Computed values

HSE12 run on Ag2NbTa3W2 (Pmm2), at a pressure of 3 GPa finished: calculated bandgap = 0.0 eV
r2SCAN run on KHg2F5 (Immm) finished: ΔE_f = -1.9 eV atom⁻¹
r²SCAN+rVV10 run on Sn4H8N2S2 (C2/c), +2% biaxial strain in the (001) plane, other dimensions held finished: directionally averaged hole effective mass (harmonic mean) = 2.648 m_0, ΔE vs. the undeformed cell = 0.998 meV atom⁻¹, average of the two in-plane principal stresses (tension taken as positive) = 0.469 GPa
r2SCAN run on Co2IrSi2 (P3m1) finished: magnetic moment per atom = 0.5 μB per atom
PBEsol run on GeMn2Ni4Si (P4/mmm) finished: magnetic moment per atom = 0.9 μB per atom
HSE06 run on CoCu4W (F-43m) finished: magnetic moment per atom = 0.2 μB per atom
r²SCAN+D3(BJ) run on Ag2SbF8 (C2/m) finished: mean atomic volume = 14 Å³ per atom
HSE12s run on Al5Rh2Ti (Cm), cell parameters taken from TiNi2Al5 finished: mean density of states in a window of roughly ±0.2 eV centred on E_F = 0.393 states/eV per atom